Calculated properties

Formula & Symmetry & Method & Result \\
\hline
intermetallic Ti$_{6}$Mn$_{5}$Ga & Immm & r2SCAN & Ga local moment -0.05 μB \\
Na$_{4}$AgPu$_{3}$S$_{8}$ (sodium silver plutonium sulfide) & R$\bar{3}$m & r2SCAN & Ag local moment -0.05 μB \\
AgRh$_{2}$F$_{11}$ (silver rhodium fluoride) & I4/mcm & r2SCAN & Ag local moment 0.17 μB; Rh local moment 0.92 μB \\
intermetallic SrY$_{2}$In$_{2}$ & P4/mbm & r2SCAN & Sr local moment 0.13 μB; Y local moment 0.19 μB \\
intermetallic Fe$_{4}$NiPd$_{15}$ & P4/mmm & r2SCAN & Ni local moment 1.15 μB \\
NbCo2Rh & P4/mmm & r2SCAN & Nb local moment -0.38 μB; Co local moment 1.27 μB \\
intermetallic Ti$_{2}$Fe$_{4}$GaAl & P4/mmm & r2SCAN & Al local moment -0.03 μB \\
intermetallic Y$_{2}$CoIn & P4/mmm & r2SCAN & Y local moment -0.14 μB; Co local moment 1.67 μB; In local moment 0.04 μB \\